| compound | symmetry | method | result |
|---|---|---|---|
| SrZnOS | P6$_{3}$mc, no. 186 | DFT-r2SCAN | mean on site force constant (Sr) 125 N/m; mean on site force constant (Zn) 126 N/m; mean on site force constant (O) 163 N/m; mean on site force constant (S) 107 N/m |
| MoN$_{2}$ | P6$_{3}$/mmc, no. 194 | DFT-r2SCAN | mean on site force constant (Mo) 617 N/m; mean on site force constant (N) 404 N/m |